We ran PBEsol+DMFT at 600 K, paramagnetic on manganese titanium nitride (MnTi3N4) (Pm-3m) (double counting: following, kelvin: 600) and found that its band gap of the paramagnetic state from DMFT is 0.0 eV, its largest dynamically screened local magnetic moment along a single axis in the paramagnetic phase (DMFT) is 3.7 μ_B and its largest equal-time local moment along one axis in DMFT is 3.95 μ_B.